Simulation summary

Compound & Space group & Case & lab value & Theory & Remark & Result \\
\hline
loellingite iron diarsenide (100) & - & 5.2 Å film & - & r2SCAN & - & γ_surf 1.40 J m-2 \\
orthorhombic CoNiSi₄ (100) & Pmmn, orthorhombic & 3.8 Å film & - & PBE & - & D(E) averaged from about 0.2 eV below to about 0.2 eV above EF 0.444 states/eV per atom \\
orthorhombic Cd₂MgO₄Zn & Amm2, orthorhombic & - & - & PBE & - & mean atomic volume 15.1 Å³/atom \\
orthorhombic C₃Ta₂V (001) & Immm, orthorhombic & 9.2 Å film & - & PBE & - & D(E) averaged from about 0.2 eV below to about 0.2 eV above EF 0.540 states/eV per atom \\
rhombohedral PS₃Sn & R3̄, rhombohedral & two-dimensional crystal, 2 layers & - & r²SCAN+rVV10 & - & electron affinity χ 4.08 eV \\
3R-molybdenum disulfide & - & two-dimensional crystal, 3 layers & MoS2 (P63/mmc): electron affinity = 4 eV & PBE+D3(BJ) & doubtful & electron affinity χ 4.37 eV \\
orthorhombic CsKTe₃ & Cmc2₁, orthorhombic & - & - & PET-OMat-S (machine-learned potential) & - & K0 12 GPa \\
monoclinic Ge₂Nb₃Se₂Ta & C2, monoclinic & - & - & PET-MAD-S 1.6 (machine-learned potential) & - & mean atomic volume 17.6 Å³/atom \\